Simulation summary

r2SCAN+U gives Ca24Co5RhO36 (P-3) a formation enthalpy of -2.7 eV per atom.
r2SCAN+rVV10 gives Mg3TeSe2 (Cmc21) a bulk modulus B of 46 GPa.
r²SCAN predicts that the yttrium cobalt carbide Y₂CoC (Immm) has a net magnetization of 0.0 μB per atom.
r²SCAN gives a (0001) slab of zinc tungsten molybdenum nitride Zn₁₇W₁₈MoN₃₆ (P-3m1) a specific surface energy of 1.7 J m-2.
r2SCAN+rVV10 predicts that the Li-Ru-Sn compound LiRuSn₄ (I4/mcm) has a density of 7.90 g/cm^3, an energy relative to the most stable decomposition products of -29 meV per atom, an atomization energy per atom of 3.96 eV per atom and an electronic DOS g(EF) of 0.37 per eV per atom.
r²SCAN predicts that the Fe-Hf-Al compound Fe₂HfAl (Fm-3m) has an average volume per atom of 14 Å³/atom.
r²SCAN gives a (11-21) slab of lanthanum beryllium scandium sulfide La₃BeScS₇ (P6₃) a specific surface energy of 0.6 J m-2.
GGA-PBEsol gives a (110) slab of tantalum ruthenium silicide Ta₁₁RuSi₂₄ (C2) a specific surface energy of 2.3 J m-2.
r²SCAN predicts that Na₅AgGe₂S₇ (C2/c) has a density of 2.92 g/cm^3, an energy relative to the most stable decomposition products of -5 meV per atom and an atomization energy per atom of 3.41 eV per atom. Experimentally, Na5AgGe2S7 (monoclinic) has a density of 2.912 g/cm³ (calculated from lattice parameters).
r²SCAN gives nickel orthotellurate (R3) a modulus of rigidity of 86 GPa and a modulus of elasticity of 224 GPa.
HSE gives defect chalcopyrite HgAl₂S₄ a calculated smallest direct gap of 3.25 eV, a calculated electronic band gap Eg with SOC included of 3.15 eV, a density of 3.98 g/cm^3 and an energy relative to the most stable decomposition products of -33 meV per atom. As measured, it has a density of 4.11 g/cm³ (tetragonal, chalcopyrite type, X-ray density).
DD-r2SCANH with spin-orbit coupling gives Ba3Si4P6 (P21/m) a calculated E_gap of 1.2 eV.